With HSE06 with spin–orbit coupling, we obtain for conduction electrons in InSbS4 (P2/m, No. 10) a maximum power factor per unit relaxation time (PF/τ) at room temperature of 5.7 ×10¹⁰ W/(m K² s), a maximum power factor per unit relaxation time (PF/τ) at 600 K of 16 ×10¹⁰ W/(m K² s) and a maximum power factor per unit relaxation time (PF/τ) at 900 K of 32 ×10¹⁰ W/(m K² s).

Calculations on conduction electrons in Ag2CdGeTe2Se2 (Fmm2, No. 42) with HSE06 with spin–orbit coupling yield a maximum power factor per unit relaxation time (PF/τ) at room temperature of 2.0 ×10¹⁰ W/(m K² s), a maximum power factor per unit relaxation time (PF/τ) at 600 K of 7.9 ×10¹⁰ W/(m K² s) and a maximum power factor per unit relaxation time (PF/τ) at 900 K of 17 ×10¹⁰ W/(m K² s).

Calculations on p-type conduction in rock-salt erbium monophosphide with r2SCAN with spin–orbit coupling (remark: The undoped crystal's own electrons and holes change the coefficient by 10 μV/K or more up to 10²⁰ per cm³ at 300 K, up to 10²¹ at 600 K and up to 10²¹ at 900 K, and the second set's often at heavier doping and lower temperature too. Those values, of which some even have their sign reversed, hang on the overlap, and on giving electrons and holes the same relaxation time. r2SCAN can close a real gap. In the DFT code and without spin-orbit coupling, HSE06 gives these bands no gap) yield a maximum power factor per unit relaxation time (PF/τ) at room temperature of 0.69 ×10¹⁰ W/(m K² s), a maximum power factor per unit relaxation time (PF/τ) at 600 K of 3.0 ×10¹⁰ W/(m K² s) and a maximum power factor per unit relaxation time (PF/τ) at 900 K of 6.3 ×10¹⁰ W/(m K² s).

With r2SCAN with spin–orbit coupling, we obtain for conduction electrons in thulium copper germanide TmCuGe (P63/mmc, No. 194) (remark: The undoped crystal's own electrons and holes change the coefficient by 10 μV/K or more up to 10²¹ per cm³ at 300 K, up to 10²¹ at 600 K and up to 10²¹ at 900 K, and the second set's often at heavier doping and lower temperature too. Those values hang on the overlap, and on giving electrons and holes the same relaxation time. r2SCAN can close a real gap. In the DFT code and without spin-orbit coupling, HSE06 gives these bands no gap) a maximum power factor per unit relaxation time (PF/τ) at room temperature of 3.6 ×10¹⁰ W/(m K² s), a maximum power factor per unit relaxation time (PF/τ) at 600 K of 15 ×10¹⁰ W/(m K² s) and a maximum power factor per unit relaxation time (PF/τ) at 900 K of 29 ×10¹⁰ W/(m K² s).